- BaMgZn2Ga2 in P-3m1, (11-20) surface, 4.4 Å film: PBEsol surface energy σ 0.79 J/m²
- Ag<sub>2</sub>Se in No. 62, (010) surface plane, 4.8 Å slab: r²SCAN surface energy σ 0.30 J/m²
- Hf<sub>2</sub>TiNbSi<sub>8</sub> in No. 6: r²SCAN electronic DOS in a window of about ±0.4 eV centered on the Fermi energy 0.337 states/eV per atom
- Sc<sub>2</sub>AsS in No. 166: PBEsol electronic DOS in a window of about ±0.2 eV centered on the Fermi energy 0.375 states/eV per atom, average v<sub>F</sub> 6.133 10⁵ m/s
- MnPtNi2N in P4/mmm, V substituting for Mn, 1 in 8: SevenNet-l3i5 (machine-learned potential) substitution energy E<sub>sub</sub> -1.02 eV
- Li<sub>2</sub>CaZrAs<sub>4</sub> in No. 99, neutral zirconium vacancy, calculated in a cell of 32 atoms: SCAN electronic DOS in a window of about ±0.4 eV centered on the Fermi energy 0.410 states/eV per atom
- PtCoGe in No. 156, (11-20) surface plane, 8.1 Å slab: BEEF-vdW work function φ 5.04 eV
- Ge<sub>5</sub>Si<sub>2</sub>C<sub>9</sub> in No. 6, neutral carbon vacancy (site 1 of 9), calculated in a cell of 32 atoms: HSE06 electronic DOS in a window of about ±0.4 eV centered on the Fermi energy 0.117 states/eV per atom